At the r2SCAN meta-GGA level, Cl substitution for Si at the Σ11 (113)[1-10] symmetric tilt GB in fluorite CoSi2 (one solute atom per 0.94 nm²) (remark: not checked against measurements; may not be fully relaxed; the host has moments that may be an artifact; the fracture surfaces are metastable) shows a Δ(2γ_int) per solute atom in the Rice-Wang model, solute in the as-cleaved position (negative = embrittling) of -3.41 eV, a change in ideal work of separation per area, solute remaining where cleavage leaves it of -0.58 J/m2 and a segregation energy at the free surface without solute redistribution after cleavage, zero at a substitutional site in bulk CoSi2 (negative = segregates) of -4.66 eV. According to r2SCAN meta-GGA, C substituting for Si at the coincidence interface of B20 CoSi(001) with Ti-terminated TiN(111) (one solute atom per 1.15 nm², matched at 6:15 surface cells, rotated by 0°, TiN strained by 1.5% and -2.4%) (remark: this method missed its lab check; an idealized interface, with no sites tried inside the TiN; may not be fully relaxed; the host has moments that may be an artifact; the interface was relaxed in a higher electronic state; the conductor would break within itself first) has a Rice-Wang change in work of separation per solute atom, solute on the CoSi fracture surface (negative if embrittling) of 0.92 eV and an areal change in work of separation caused by the solute (negative if embrittling), solute on the CoSi fracture surface of 0.13 J/m2. At the DFT (PBEsol) level, Si-for-Al substitution at the metastable Σ5 (310)[001] STGB of θ-CuAl2 (one solute atom per 0.91 nm²) (remark: not checked against measurements) shows a Δ(2γ_int) per solute atom in the Rice-Wang model, solute in the as-cleaved position (negative = embrittling) of 0.22 eV. At the r2SCAN meta-GGA level, Ti at the Cu(111)/TiN(111) coincidence interface with N-terminated TiN (one solute atom per 0.66 nm², matched at 4:3 surface cells, rotated by 30°, TiN strained by -2.4% and -2.4%) (remark: this method missed its lab check; an idealized interface, with no sites tried inside the TiN; the two sides sheared, so it depends on the coverage) shows a Rice-Wang change in work of separation per solute atom, solute on the TiN fracture surface (negative if embrittling) of -1.52 eV and an areal change in work of separation caused by the solute (negative if embrittling), solute on the TiN fracture surface of -0.37 J/m2. According to r2SCAN meta-GGA, Bi segregant at the N-terminated Cu(111)/WC-type TaN(0001) coincidence interface (one solute atom per 0.66 nm², matched at 4:3 surface cells, rotated by 30°, TaN strained by -0.6% and -0.6%) (remark: this method missed its lab check; an idealized interface, with no sites tried inside the TaN; the fracture surfaces are metastable) has a Rice-Wang change in work of separation per solute atom, solute on the TaN fracture surface (negative if embrittling) of -2.97 eV and an areal change in work of separation caused by the solute (negative if embrittling), solute on the TaN fracture surface of -0.72 J/m2. According to DFT (PBEsol), Ni substituting for Al at the Σ3 (111)[1-10] symmetric tilt grain boundary in RhAl with the CsCl structure (one solute atom per 0.61 nm²) (remark: not checked against measurements; the fracture surfaces are metastable) has a Rice-Wang ΔW_sep per solute, most favorable free-surface site on either side of the fracture (< 0 embrittling) of 0.33 eV. According to r2SCAN meta-GGA, P at the Σ11 (113)[1-10] symmetric tilt grain boundary of fcc Rh (one solute atom per 0.84 nm²) (remark: only its sign was checked against measurements) has a Rice-Wang ΔW_sep per solute, most favorable free-surface site on either side of the fracture (< 0 embrittling) of -1.74 eV and a change in the Griffith work of interfacial separation due to the solute (most stable site on either fracture surface) of -0.33 J/m2. According to r2SCAN meta-GGA, Re at the coincidence interface of Mo(110) with Si-terminated 3C-SiC(111) (one solute atom per 0.84 nm², matched at 6:5 surface cells, rotated by 19.5°, SiC strained by 2.3% and 0.2%) (remark: this method missed its lab check; an idealized interface, with no sites tried inside the SiC) has a Rice-Wang embrittlement energy per solute atom, signed negative for embrittlers and positive for cohesion enhancers, solute ending up on the Mo fracture surface of 0.05 eV and a work of separation with solute minus that without, per area (solute on the Mo side of the fracture) of 0.01 J/m2. According to DFT (PBEsol), interstitial O at the Σ7 (321)[-111] symmetric tilt grain boundary in CsCl-type NiAl (one solute atom per 0.92 nm²) (remark: not checked against measurements) has a Rice-Wang ΔW_sep per solute, most favorable free-surface site on either side of the fracture (< 0 embrittling) of -1.51 eV. At the r2SCAN meta-GGA level, Co impurity at the (21-31) twin boundary of hcp Ru (one solute atom per 0.93 nm²) (remark: only its sign was checked against measurements; the host has moments that may be an artifact) shows a Δ(2γ_int) per solute atom in the Rice-Wang model, solute in the as-cleaved position (negative = embrittling) of -0.08 eV and a change in ideal work of separation per area, solute remaining where cleavage leaves it of -0.01 J/m2. According to RPBE, an interstitial O solute at the [001] Σ5 (310) symmetric tilt grain boundary in L1₂-structured Al3Sc (one solute atom per 1.06 nm²) (remark: not checked against measurements) has a Rice-Wang ΔW_sep per solute, most favorable free-surface site on either side of the fracture (< 0 embrittling) of -1.13 eV. At the r2SCAN meta-GGA level, interstitial O at the coincidence interface of B20 CoSi(001) with Ta-terminated WC-type TaN(0001) (one solute atom per 1.54 nm², matched at 8:21 surface cells, rotated by 0°, TaN strained by -0.5% and -1.5%) (remark: this method missed its lab check; an idealized interface, with no sites tried inside the TaN; may not be fully relaxed; the host has moments that may be an artifact; the interface was relaxed in a higher electronic state; the conductor would break within itself first) shows a Rice-Wang change in work of separation per solute atom, solute on the TaN fracture surface (negative if embrittling) of -3.06 eV and an areal change in work of separation caused by the solute (negative if embrittling), solute on the TaN fracture surface of -0.32 J/m2. According to rev-vdW-DF2, interstitial H at the coincidence interface of Al3Sc(111) with two sheets of graphene (one solute atom per 0.87 nm², matched at 3:16 surface cells, rotated by 30°, graphene strained by 1.8% and 1.8%) (remark: the same calculation in r2SCAN missed its lab check; an idealized interface, with no sites tried inside the graphene) has a Rice-Wang change in work of separation per solute atom, solute on the Al3Sc fracture surface (negative if embrittling) of 0.02 eV. At the r2SCAN meta-GGA level, Mn at the Mo(110)/α-quartz SiO2(0001) coincidence interface with O-terminated SiO2 (one solute atom per 1.19 nm², matched at 17:6 surface cells, rotated by 4.7°, SiO2 strained by -0.9% and -4.3%) (remark: this method missed its lab check; an idealized interface, with no sites tried inside the SiO2; the partner has distorted; the conductor would break within itself first; the fracture surfaces are metastable; the bare oxygen-rich face may have a lower form) shows a Rice-Wang embrittlement energy per solute atom, signed negative for embrittlers and positive for cohesion enhancers, solute ending up on the Mo fracture surface of 0.00 eV and a work of separation with solute minus that without, per area (solute on the Mo side of the fracture) of 0.00 J/m2. According to DFT (PBEsol), Al at the Σ5 (210)[001] symmetric tilt grain boundary in bcc Mo (one solute atom per 0.89 nm²) (remark: only its sign in r2SCAN was checked against measurements) has a Rice-Wang ΔW_sep per solute, most favorable free-surface site on either side of the fracture (< 0 embrittling) of -1.10 eV. At the DFT (PBEsol) level, the S_Ni substitutional defect at the (111) twin boundary in MnP-type NiSi (one solute atom per 1.14 nm²) (remark: not checked against measurements; the cut leaves faces that lie above the crystal's plain ones) shows a Rice-Wang ΔW_sep per solute, most favorable free-surface site on either side of the fracture (< 0 embrittling) of -3.03 eV.